Computed values

InBiO2, (10-10) film, about 9 Å thick (on the ordered crystal's own axes), with Sb for the outermost Bi | HSE06 (remark: doubtful) | electronic density of states near the Fermi level (within about 0.2 eV): 0.139 states/eV per atom